- Ag3 K1 Te4 Ti1 in P-43m, #215: DFT-r2SCAN volume per atom 35 Å³/atom
- tin(II) chloride in R-3, #148: r2SCAN+rVV10 magnetic moment 0.0 Bohr magnetons per atom
- Co2 Mn1 O4 Zn1 in Pmn21, #31: r2SCAN+U+rVV10 (remark: with a gain too small to trust) pitch length of the magnetic spiral 34 Å, deviation from collinearity of the nearest mutually rotated spins in the spin spiral 76 deg, spin-spiral rotation angle per unit length 106 ° per nm
- Al1 Ir1 Ti1 Zn1 in F-43m, #216: r2SCANh calculated direct band gap 1.52 eV, ρ 9.71 g/cm^3
- K1 Li6 Mo1 O6 in R-3m, #166: DFT-r2SCAN enthalpy of formation -2.1 eV atom⁻¹
- Ir2 Ni1 Si1 in I4/mcm, #140: DFT-r2SCAN magnetic moment 0.1 Bohr magnetons per atom
- Co2 Li2 Ni3 O8 in P-1, #2: r2SCAN+U volume per atom 9 Å³/atom
- Ga1 Os1 Ti1 in P63/mmc, #194: DFT-PBE volume per atom 15 Å³/atom
- Ag3 Cl13 Mo2 Pd2 in P-1, #2: r2SCAN+U+rVV10 maximum on-site magnetic moment 2.12 Bohr magnetons, spontaneous magnetization 0.00 T, E(lowest non-FM order) − E(FM) -73 meV per magnetic atom
- Bi2CoO5 in Cmc21: r2SCAN+U enthalpy of formation -1.2 eV atom⁻¹
- I1 La2 O4 Yb1 in P4/mmm, #123: DFT-r2SCAN ρ 6.78 g/cm^3, energy relative to the most stable decomposition products 106 meV/atom, cohesive energy Ec 6.10 eV atom⁻¹
- Ca1 K1 Sb1 in P4/nmm, #129: r2SCANh magnetic moment 0.0 Bohr magnetons per atom
- C2 Ca3 Cu2 K2 O10 in Cmce, #64: DFT-r2SCAN ρ 3.64 g/cm^3, energy relative to the most stable decomposition products 13 meV/atom, cohesive energy Ec 5.22 eV atom⁻¹
- Fe3 Li5 O10 Si2 in C2, #5: r2SCAN+U (remark: the magnetic order is undecided) magnetic moment 0.0 Bohr magnetons per atom
- Ca1 Sn2 in Cmcm, #63: DFT-r2SCAN volume per atom 28 Å³/atom
- Ag1 Ba1 F4 in Cmc21, #36: DFT-r2SCAN magnetic moment 0.0 Bohr magnetons per atom